First-principles data

r2SCAN molecular dynamics predicts that the recoil ejection of H2O from the surface of α-cristobalite SiO2(101) with 4.9 single silanols per nm², then modified (added HF: 1.2 per nm²) (kick along the outward normal to the group H2O as a whole, which has no covalent bonds to the surface and whose H lies 0.12 Å below the highest atom, 1.63 nm² cell at 0 K) (remark: not checked against measurements) has an estimated kinetic energy of outward center-of-mass motion of escaped H2O for a recoil of 0.909 eV of 0.08 eV and an estimated kinetic energy of outward center-of-mass motion of escaped H2O for a recoil of 1.515 eV of 0.67 eV.